Compound, Symmetry, Method, Remark, Result
C3H20Cl2N2O5Pt, P-1, HSE, -, calculated minimum direct energy gap 3.75 eV; bandgap calculated with spin–orbit coupling (SOC) 3.75 eV; calculated minimum direct band gap with spin-orbit coupling 3.75 eV
ordered Cs0.5K0.5NaS, "P4mm, No. 99", HSE, -, calculated minimum direct energy gap 3.48 eV; bandgap calculated with spin–orbit coupling (SOC) 3.34 eV
Cs3DyTb2Te6, "C2/m, No. 12", HSE, 4f levels left out, calculated minimum direct energy gap 2.52 eV; bandgap calculated with spin–orbit coupling (SOC) 1.58 eV; calculated minimum direct band gap with spin-orbit coupling 2.38 eV
Bi2IrS4Br, C2/m, r2SCAN+rVV10, -, calculated minimum direct energy gap 1.54 eV; bandgap calculated with spin–orbit coupling (SOC) 0.79 eV
C4H8Cl2NpO3, "C2/c, No. 15", HSE, -, calculated minimum direct energy gap 3.04 eV
Fe2O7V2, "C2/m, No. 12", HSE, -, calculated minimum direct energy gap 1.39 eV
TlSb(CO3)2, C2/c, HSE, -, calculated minimum direct energy gap 4.48 eV; bandgap calculated with spin–orbit coupling (SOC) 4.22 eV; calculated minimum direct band gap with spin-orbit coupling 4.29 eV
Ac3Co2LiO9, "P-3m1, No. 164", r2SCAN+U, -, calculated minimum direct energy gap 1.38 eV; bandgap calculated with spin–orbit coupling (SOC) 1.08 eV
Cd4B6O13, I-43m, HSE, -, calculated minimum direct energy gap 4.31 eV; bandgap calculated with spin–orbit coupling (SOC) 4.20 eV
H4MoNNiSe4, "P1, No. 1", HSE, -, calculated minimum direct energy gap 1.44 eV
LiYbBi, Pnma, HSE, -, calculated minimum direct energy gap 0.40 eV; bandgap calculated with spin–orbit coupling (SOC) 0.00 eV
Rb3YAc2S6, C2/m, r2SCAN+rVV10, -, calculated minimum direct energy gap 3.11 eV; bandgap calculated with spin–orbit coupling (SOC) 2.93 eV
zinc azide, "C2, No. 5", HSE, -, calculated minimum direct energy gap 5.01 eV; bandgap calculated with spin–orbit coupling (SOC) 4.98 eV
Ga2MgO6V, "P1, No. 1", HSE, -, calculated minimum direct energy gap 3.02 eV
AgScSe2, "P-421m, No. 113", HSE, -, calculated minimum direct energy gap 1.39 eV; bandgap calculated with spin–orbit coupling (SOC) 1.37 eV
TlRa2Cu2CmO7, Pmm2, HSE, -, calculated minimum direct energy gap 2.22 eV
ScV(PO4)2, C2/m, HSE, -, calculated minimum direct energy gap 3.47 eV
BaAsS2, P21/c, HSE, -, calculated minimum direct energy gap 2.08 eV; bandgap calculated with spin–orbit coupling (SOC) 1.99 eV
Bi2FeMnO6, "P1, No. 1", HSE, -, calculated minimum direct energy gap 2.86 eV; bandgap calculated with spin–orbit coupling (SOC) 2.70 eV
C14H10N4O4, P-1, HSE, -, calculated minimum direct energy gap 4.13 eV; bandgap calculated with spin–orbit coupling (SOC) 4.13 eV
Cl6CrRh, "C2, No. 5", HSE, -, calculated minimum direct energy gap 3.36 eV
Ce3S8Tl3U, "R-3m, No. 166", HSE, -, calculated minimum direct energy gap 2.61 eV
AgCl6NaTi, "P312, No. 149", HSE, -, calculated minimum direct energy gap 2.40 eV; bandgap calculated with spin–orbit coupling (SOC) 2.26 eV
NbO8P2Tl, "P21/c, No. 14", HSE, -, calculated minimum direct energy gap 4.39 eV; bandgap calculated with spin–orbit coupling (SOC) 4.13 eV; calculated minimum direct band gap with spin-orbit coupling 4.38 eV